YGa2BO6 (space group C2/c)
functional: r2SCAN with spin–orbit coupling
E$_{g}$ (r2SCAN+SOC): 4.19 eV

Li$_{6}$Mn$_{2}$O$_{7}$ (space group P$\bar{1}$, triclinic)
functional: r2SCAN+U
average Bader volume per Li atom: 3.0 Å^3
average Bader volume per Mn atom: 6.6 Å^3
average Bader volume per O atom: 14.0 Å^3

MnAs$_{2}$Se$_{4}$ (space group C2/m, monoclinic)
functional: r2SCAN+rVV10 shifted to the HSE06 gap
calculated absorption onset relative to the band gap: 0.30 eV
direct absorption onset at α = 10 μm⁻¹: 2.01 eV
direct-transition absorption coefficient α(589 nm): 16 per μm
η$_{max}$ of an ideal 0.5 μm thick solar cell (direct transitions only): 24.3 %

IrSbP (space group P2$_{1}$/c, monoclinic)
functional: r²SCAN
electron effective mass at 10° from the c axis: 1.2 mₑ
b-axis electron effective mass: 1.3 mₑ
m$_{e}$* (10° from a*): 1.7 mₑ

C$_{9}$H$_{24}$Ga$_{2}$N$_{2}$ (space group P2/c, monoclinic)
functional: r2SCAN+rVV10
C$_{46}$: -0.7 GPa

Ti$_{3}$Ir$_{2}$Pt (space group P4/mmm, tetragonal)
functional: r²SCAN
minimum Ti–Ir interatomic distance: 2.66 Å
minimum Ti–Pt interatomic distance: 2.80 Å

Y$_{2}$NICl$_{2}$ (space group C2/m, monoclinic)
functional: r2SCAN+rVV10
b-axis hole mass m$_{h}$,b: 1.1 mₑ

K$_{2}$MgRuH$_{6}$ (space group P$\bar{3}$m1, trigonal)
functional: r2SCAN shifted to the HSE06 gap
refractive index extrapolated to infinite wavelength: 1.77
high-frequency dielectric constant ε$_{∞}$: 3.12
refractive index at a wavelength of 589 nm: 1.81
birefringence in the long-wavelength limit: 0.132
refractive-index anisotropy at 589 nm: 0.154
Abbe value: 25

Na4Ge2Se5 (space group P-1)
functional: HSE
calculated bandgap: 2.71 eV

Ca$_{2}$AgIn$_{5}$ (space group I4/mmm, tetragonal)
functional: r²SCAN
Drude plasma energy ħΩ_p: 5.93 eV
square root of the mean-square Fermi velocity: 8.35 ×10⁵ m/s
resistivity–mean free path product (ρλ): 12.6 ×10⁻¹⁶ Ω m²
smallest principal plasma frequency: 5.54 eV
maximum plasma energy ħω_p: 6.12 eV
product of resistivity and electron mean free path along the most favourable axis: 11.9 ×10⁻¹⁶ Ω m²

HfGa7 (space group Fm-3m)
functional: r²SCAN
shear modulus G: 14.7 GPa
Young's modulus: 41.5 GPa
ν: 0.42
calculated density: 7.96 g/cc
K: 81.9 GPa
universal anisotropy: 0.93

ZrTaNb$_{4}$ (space group C2/m, monoclinic)
functional: r²SCAN
average Bader volume per Zr atom: 16.5 Å^3
average Bader volume per Ta atom: 20.3 Å^3
average Bader volume per Nb atom: 18.9 Å^3

ordered Cs$_{0.5}$Li$_{0.5}$RuO$_{4}$ (space group C2/m, monoclinic)
functional: r²SCAN
cell volume per atom: 17.5 Å³/atom

Hf$_{3}$TiPt$_{2}$N (space group Immm, orthorhombic)
functional: r²SCAN
cell volume per atom: 17.1 Å³/atom

Rb$_{2}$Pu(BO$_{3}$)$_{2}$ (space group R$\bar{3}$m, rhombohedral)
functional: r²SCAN
cell volume per atom: 15.0 Å³/atom

Ba$_{2}$Pd$_{4}$PtSn$_{3}$ (space group P$\bar{4}$m2, tetragonal)
functional: r²SCAN
volume-specific absorption cross-section σ$_{abs}$/V of a small sphere in H₂O (400–700 nm): 30 μm²/μm³
volume-specific absorption cross-section σ$_{abs}$/V of a small sphere in H₂O (700–1350 nm): 7.2 μm²/μm³

La$_{2}$YSi$_{2}$ (space group P4/mbm, tetragonal)
functional: r²SCAN
average Bader volume per La atom: 25.6 Å^3
average Bader volume per Y atom: 24.0 Å^3
average Bader volume per Si atom: 30.1 Å^3

NaCd$_{2}$GaTe$_{4}$ (space group I$\bar{4}$2m, tetragonal)
functional: r2SCAN+rVV10
V$_{zz}$(Ga): 0.158 ×10²¹ V/m²
Ga quadrupolar asymmetry parameter η$_{Q}$: 0.00
Ga NQCC (absolute value): 0.653 MHz
highest zero-field quadrupole resonance frequency of the Ga nuclei: 0.326 MHz
V$_{zz}$(Te): -31.4 ×10²¹ V/m²
Te quadrupolar asymmetry parameter η$_{Q}$: 0.58

SrPtF6 (space group P-31c)
functional: HSE
calculated bandgap: 4.90 eV

Y$_{2}$RhZn$_{2}$ (space group C2/c, monoclinic)
functional: r²SCAN
average Bader volume per Y atom: 16.9 Å^3
average Bader volume per Rh atom: 27.1 Å^3
average Bader volume per Zn atom: 20.8 Å^3

RbAgLaBr$_{5}$ (space group C2/c, monoclinic)
functional: r2SCAN+rVV10
hole eff. mass (17° from [10$\bar{1}$]): 2.5 mₑ
b-axis hole mass m$_{h}$,b: 5.3 mₑ
hole eff. mass (9° from [101]): 5.3 mₑ

Ag$_{3}$TaS$_{4}$ (space group Pmn2$_{1}$, orthorhombic)
functional: r²SCAN
electron effective mass along c: 1.1 mₑ
b-axis electron effective mass: 1.7 mₑ
electron effective mass m$_{e}$* along the a direction: 5.2 mₑ

Sr$_{2}$Ag$_{4}$GeSb$_{3}$ (space group P$\bar{4}$m2, tetragonal)
functional: r2SCAN+rVV10
wavelength of the reflectance dip: 530 nm
dip reflectivity R$_{dip}$: 36 %

Fr3RbS2 (space group P-4m2)
functional: r2SCAN+rVV10
minimum Fr–S interatomic distance: 3.48 Å
minimum Rb–S interatomic distance: 3.48 Å

La$_{2}$MnAu$_{3}$Ge$_{4}$ (space group P$\bar{4}$m2, tetragonal)
functional: r²SCAN
Fermi-level DOS projected onto La 5d orbitals (per eV per La atom): 0.39
Fermi-level DOS projected onto La 4f orbitals (per eV per La atom): 0.063
Fermi-level DOS projected onto Mn 3d orbitals (per eV per Mn atom): 0.18
Fermi-level DOS projected onto Au 5d orbitals (per eV per Au atom): 0.091
Fermi-level DOS projected onto Ge 4s orbitals (per eV per Ge atom): 0.033
Fermi-level DOS projected onto Ge 4p orbitals (per eV per Ge atom): 0.23

Cu$_{4}$Al (space group I4/m, tetragonal)
functional: r²SCAN
imaginary part of the dielectric constant due to interband transitions at 0.5 eV: 44
imaginary part of the dielectric constant due to interband transitions at 0.75 eV: 38
imaginary part of the dielectric constant due to interband transitions at 1 eV: 12
imaginary part of the dielectric constant due to interband transitions at 1.25 eV: 5.7
imaginary part of the dielectric constant due to interband transitions at 1.5 eV: 3.2
imaginary part of the dielectric constant due to interband transitions at 2 eV: 1.5

C$_{8}$H$_{8}$CuN$_{6}$O$_{4}$ (space group P2$_{1}$/c, monoclinic)
functional: r2SCAN+rVV10 shifted to the HSE06 gap
refractive index extrapolated to infinite wavelength: 1.87
high-frequency dielectric constant ε$_{∞}$: 3.49
refractive index at a wavelength of 589 nm: 1.96
birefringence in the long-wavelength limit: 0.428
refractive-index anisotropy at 589 nm: 0.475
direct absorption onset at α = 1 μm⁻¹: 2.79 eV

Rh4AuIn5 (space group P4/mmm)
functional: r²SCAN
average Bader volume per Rh atom: 18.1 Å^3
average Bader volume per Au atom: 22.0 Å^3
average Bader volume per In atom: 15.3 Å^3

C1b MnAuSn
functional: r²SCAN
Mn 3d orbital occupancy per atom: 5.4
DOS-weighted average of E − E$_{F}$ over occupied Mn 3d states: -3.36 eV
Au 5d orbital occupancy per atom: 9.6
DOS-weighted average of E − E$_{F}$ over occupied Au 5d states: -5.56 eV
Sn 5s orbital occupancy per atom: 1.6
DOS-weighted average of E − E$_{F}$ over occupied Sn 5s states: -7.53 eV

Ti$_{4}$MnRu$_{5}$ (space group P4/mmm, tetragonal)
functional: r²SCAN
C$_{11}$: 412 GPa
C$_{12}$: 125 GPa
C$_{13}$: 122 GPa
C$_{33}$: 381 GPa
C$_{44}$: 93.4 GPa
C$_{66}$: 98.2 GPa

LiSrMnCl$_{6}$ (space group C2, monoclinic)
functional: HSE
calculated direct gap E$_{g}$^dir: 1.83 eV

AuCr$_{2}$HS$_{4}$ (space group P$\bar{6}$m2, hexagonal)
functional: HSE
calculated bandgap: 2.22 eV